Nb3Co3Ni17P6 (niobium cobalt nickel phosphide) (R3m), pair: Co Ni / a learned potential / energy cost of the most favorable two-atom site exchange from a machine learning interatomic potential, in cells relaxed by that potential and not by DFT -0.06 eV / lowest alternative site-ordering energy with the crystal as zero, by MLIP on cells optimised with the MLIP and not DFT (smallest cells, or any cell when clearly below zero) -2 meV per atom
LuScRuPt intermetallic (F-43m), pair: Pt Ru / a learned potential / energy cost of the most favorable two-atom site exchange from a machine learning interatomic potential, in cells relaxed by that potential and not by DFT 0.03 eV / lowest alternative site-ordering energy with the crystal as zero, by MLIP on cells optimised with the MLIP and not DFT (smallest cells, or any cell when clearly below zero) -16 meV per atom